First-principles data

Within DFT (r2SCAN), a substitutional Sb impurity at the Mo site (Sb_Mo) in W₃MoS₃Se₅ (space group Pm) (site fraction 1/4) (remark: doubtful: it includes the strain energy of another functional's geometry) is found to have a substitution energy of 4.99 eV.
A neutral Te antisite on the Ir site (Te_Ir) in La₇Ir₂Te₂ (space group Imm2) (33-atom simulation cell) was studied in DFT (r2SCAN), where its average outward breathing displacement of the defect's nearest neighbours equals 0.201 Å and its largest host-atom relaxation distance equals 0.508 Å.
The (100) facet of TaCo₅ (space group Cmmm) (thickness t = 7.1 Å) was studied in r²SCAN+rVV10, where its magnetic moment equals 1.20 μ_B/atom.
Pd substituting for Au in Ca2PtAu (space group P4/mmm) (1 in 8) was studied in DFT-PBEsol, where its D(E) averaged from about 0.4 eV below to about 0.4 eV above EF equals 0.407 states/eV per atom.